{"formula": "interstitial H in a-InGaZnO4 at a reduced density of 5.24 g/cm³", "case": "realization no. 5 of the 168-atom cell", "xc": "HISS + transition-state theory with r2SCAN prefactors", "remark": "a learned potential made the glass; the activation energy is too high, to judge by measurements", "base-10 logarithm of the defect diffusivity in cm²/s at 100 °C, Fermi energy at the conduction band edge, with trapping at charge -1": -19.0, "base-10 logarithm of the defect diffusivity in cm²/s at 200 °C, Fermi energy at the conduction band edge, with trapping at charge -1": -15.1, "base-10 logarithm of the defect diffusivity in cm²/s at 300 °C, Fermi energy at the conduction band edge, with trapping at charge -1": -12.6, "base-10 logarithm of the defect diffusivity in cm²/s at 400 °C, Fermi energy at the conduction band edge, with trapping at charge -1": -10.9}
{"formula": "an O vacancy in amorphous In-Ga-Zn oxide (In:Ga:Zn = 1:1:2)", "case": "162-atom sample no. 5", "xc": "DD-PBE0 + transition-state theory with r2SCAN prefactors", "remark": "a learned potential made the glass; not checked against measurements", "log10 of the defect diffusivity in cm²/s, charge +2, 100 °C": -18.7, "log10 of the defect diffusivity in cm²/s, charge +2, 200 °C": -15.1, "log10 of the defect diffusivity in cm²/s, charge +2, 300 °C": -12.7, "log10 of the defect diffusivity in cm²/s, charge +2, 400 °C": -11.1}